According to DFT-PBEsol, La2O6ZnZr (space group Fm-3m) has a computed band gap of 1.76 eV.